First-principles data

formula; case; theory; remark; result
hydroxylated HfO2 (monoclinic) (-111), 2.3 terminal + 2.3 bridging OH/nm^2; reaction O-H* + SiMe3(NHSiMe3) → O-SiMe3* + SiMe3(NH2) (first ligand exchange), 1.31 nm² supercell; RPBE//r2SCAN+rVV10; "not checked against measurements; other bonds change too"; "net reaction energy including product desorption, from separated reactants to separated products -0.20 eV; product-complex energy relative to the separated reactants (products adsorbed, not yet desorbed) 0.05 eV; energy cost of desorbing the gaseous product from the surface -0.25 eV"
TiF4* dissociation to TiF3* + F* on the Ti5Si3(0001) surface exposing both Si and Ti; -; optB88-vdW//rev-vdW-DF2; "this method puts whole depositions too far uphill; the program warned about an electronic state"; reaction energy for separately adsorbed reactants and products -1.17 eV
splitting of RuO(OH)* into RuO* + OH* on the mixed aluminum/ruthenium-terminated RuAl(110) surface; -; r2SCAN+rVV10//rev-vdW-DF2; "this method puts whole depositions too far uphill; the slab's lower magnetic state isn't used"; reaction energy for separately adsorbed reactants and products 0.33 eV
surface reaction N2H4(ads) + Cl(ads) → NH2NH(ads) + HCl(ads) on Mo(321) bearing 7.2 preadsorbed Cl per nm²; supercell area of 1.11 nm²; rev-vdW-DF2; not checked against measurements; reaction energy for separately adsorbed reactants and products 1.50 eV
surface reaction SiCl2OCH3(a) → SiClOCH3(a) + Cl(a) on the Si termination of HfSi(210) (unit cell axes b < c < a); -; rev-vdW-DF2; not checked against measurements; reaction energy for separately adsorbed reactants and products -0.16 eV
silicon (100)-(2×1) with a single fluorine on each dimer atom; "etch step (*Ge)(*Si)(*SiF)SiF + F(g) → Si-F-Si, with the radical bridging the two atoms whose bond has parted (F• breaking the Si-Si dimer bond; Ge in place of one of the site's Si neighbours), 1.18 nm² supercell"; HSE06-D3(BJ)//r2SCAN+rVV10; "not checked against measurements; its electronic state is in doubt"; reaction energy from the separated reactants to the product -3.54 eV
EtCp–SiH bond scission in adsorbed cyclo[C(CH2CH3)(SiH)CHCHCHCH] on Co/Si-terminated CoSi2(110) (both fragments adsorbed); -; optB88-vdW//rev-vdW-DF2; not checked against measurements; reaction energy for separately adsorbed reactants and products -0.15 eV
bare β-Ga2O3(010); etch step HBr(g) → Br (on 2 Ga) + H (on 1 O) (HBr splitting its H-Br bond, starting over Ga and O), 1.37 nm² cell; rev-vdW-DF2//r2SCAN+rVV10; "not checked against measurements; the surface is metastable, as it has a lower form"; "reaction energy from separated reactants to product -2.54 eV; ΔE of the same dissociation, separated reactants to lowest-energy product found, bonding not necessarily as in the equation -2.63 eV"
amorphous Si44O66 cell representing SiOₓ at x = 1.5; reaction Si-O + NH3 → Si-NH2 + H-O of one molecule with one Si-O bond, typical-bond average, N = 3; r2SCAN on r2SCAN+rVV10 geometries; "the same calculation in r2SCAN+rVV10 missed its lab check on reaction energies; the glass is a bond-switching model"; energy of reaction from the separated gas molecule and glass, negative when energetically favored 1.38 eV
borophosphosilicate glass (BPSG) with 3 B and 2 P atoms per 14 Si atoms (Si28B6P4O75 cell); reaction Si-O + CH3OH → Si-OCH3 + H-O of one molecule with one Si-O bond, for cleavage of one 1.64 Å bond chosen for its low final-state energy, with attack on Si bound to 4 O and the leaving-group O joining 1 P and 1 Si at 137°; r2SCAN on r2SCAN+rVV10 geometries; "the same calculation in r2SCAN+rVV10 missed its lab check on reaction energies; the glass is a bond-switching model"; energy of reaction from the separated gas molecule and glass, negative when energetically favored -0.35 eV
OH-terminated α-cristobalite SiO2(101), 4.9 single SiOH/nm²; "reaction O-Ta(NMe2)4* + O → O-Ta(NMe2)3(NMeCH2)* + OH (hydrogen abstraction by a radical; following O-H* + Ta(NMe2)5 → O-Ta(NMe2)4* + HNMe2; the grafted Ta is bonded to one O of the surface), 1.63 nm² supercell"; RPBE//r2SCAN+rVV10; "not checked against measurements; other bonds change too"; net reaction energy including product desorption, from separated reactants to separated products -1.02 eV
step with initial state cyclo[CCCHCHCHCH]* and final state CCHCHCHCHC* on Ir (100); -; optB88-vdW//rev-vdW-DF2; not checked against measurements; reaction energy for separately adsorbed reactants and products 0.55 eV